{"compound": "Cd1 Hg1 Mg1 Te4 Zn1", "space_group": "I-4", "method": "DFT-PBEsol", "mass density [g/cm³]": 5.849, "nearest-neighbor distance averaged over all atoms [angstrom]": 2.700, "a-axis lattice constant [angstrom]": 6.371, "lattice parameter c [angstrom]": 12.77, "average distance between Cd and its 4 nearest neighbours [angstrom]": 2.806, "average distance between Zn and its 4 nearest neighbours [angstrom]": 2.637}
{"compound": "O5 Sr2 W1", "space_group": "C2", "method": "DFT-r2SCAN", "mass density [g/cm³]": 5.232, "nearest-neighbor distance averaged over all atoms [angstrom]": 2.008, "a-axis lattice constant [angstrom]": 10.83, "cell length b [angstrom]": 4.592, "lattice parameter c [angstrom]": 6.684, "∠(a, c) of the conventional cell [deg]": 123.0}